First-principles data

OTi2Zr2 [P4/mmm], -0.8% biaxial strain parallel to (110) by MACE-MPA-0 (machine-learned potential) → strain-induced change in total energy 1.579 meV atom⁻¹, mean biaxial stress (tension positive) -1.906 GPa
La2Cu2PbSn [P-6m2], -0.8% biaxial strain in the (0001) plane by PET-OMAD-S (machine-learned potential) → strain-induced change in total energy 1.248 meV atom⁻¹, mean biaxial stress (tension positive) -1.057 GPa
In2N5Sc2Y [R3m], +1.5% [0001] uniaxial strain, lateral dimensions fixed by MACE-MPA-0 (machine-learned potential) → strain-induced change in total energy 3.057 meV atom⁻¹, σ_uniaxial (tensile > 0) 5.063 GPa
L12-ordered CoPt3, (110) in-plane biaxial strain of +2%, no out-of-plane cell relaxation by PET-OMat-S (machine-learned potential) → strain-induced change in total energy 17.07 meV atom⁻¹, mean biaxial stress (tension positive) 8.997 GPa
BaO9Sr2Ti3 [P-3m1], +2.4% [11-20] uniaxial strain, lateral dimensions fixed by PBEsol → strain-induced change in total energy 6.643 meV atom⁻¹, σ_uniaxial (tensile > 0) 7.585 GPa
Ca2Ge3InIr4 [P-4m2], -3.6% [001] uniaxial strain, lateral dimensions fixed by HISS → strain-induced change in total energy 15.57 meV atom⁻¹, σ_uniaxial (tensile > 0) -8.178 GPa
TiPt2S2Se4 [Cm], +3% shear strain between [100] and [010] by r²SCAN+D3(BJ) → strain-induced change in total energy 2.696 meV atom⁻¹, shearing stress (τ) 1.389 GPa
calcium thioaluminate [I422], +1.6% [100] uniaxial strain, lateral dimensions fixed by PBEsol → strain-induced change in total energy 0.853 meV atom⁻¹, σ_uniaxial (tensile > 0) 0.883 GPa
AlB2-type chromium diboride, +1% biaxial strain parallel to (0001) by HSEsol (remark: doubtful) → strain-induced change in total energy 3.695 meV atom⁻¹, mean biaxial stress (tension positive) 7.288 GPa
AlTi6W5 [Immm], +3% [100] uniaxial strain, lateral dimensions fixed by PET-OMat-S (machine-learned potential) → strain-induced change in total energy 8.554 meV atom⁻¹, σ_uniaxial (tensile > 0) 5.551 GPa
Ba2CdS3 [Pnma], [100]–[001] shear strain: +5.4% by PBEsol → strain-induced change in total energy 6.269 meV atom⁻¹, shearing stress (τ) 1.347 GPa
AsW [Pnma], +2% biaxial strain parallel to (001) by CHGNet 0.3.0 (machine-learned potential) → strain-induced change in total energy 5.066 meV atom⁻¹, mean biaxial stress (tension positive) 2.404 GPa